First-principles data

- Tl2CdMoF6 (thallium cadmium molybdenum fluoride) in Fm-3m, cubic: r2SCAN+U magnetic moment per atom 0.32 μB per atom
- Sc4W2Sn3C3 in C2/c: DFT-r2SCAN Drude plasma energy ħΩ_p 2.23 eV, Fermi-surface rms average of v_F 3.51 ×10⁵ m/s, resistivity–mean free path product (ρλ) 40.9 ×10⁻¹⁶ Ω m², minimum plasma energy ħω_p 1.61 eV, maximum plasma energy ħω_p 2.69 eV, product of resistivity and electron mean free path along the most favourable axis 33.1 ×10⁻¹⁶ Ω m²